Simulation summary

- [MoO₂(C₃H₄O₃)(OH)(H₂O)]⁻ anion in water, distorted octahedral, singlet, ligand bound by 1 alcohol O and 1 carboxyl O; ligand, in any protonation state: L-lactate: ωB97M-V/SMD//B3LYP-D4 with no outer waters Wiberg bond order from Mo to the ligand's alcohol O 0.73, Mo–O(carboxyl) Wiberg bond index 0.31, Wiberg bond order between Mo and the oxo ligand 1.65, WBO(Mo–OH) 0.73, Mo–OH2 Wiberg bond index 0.12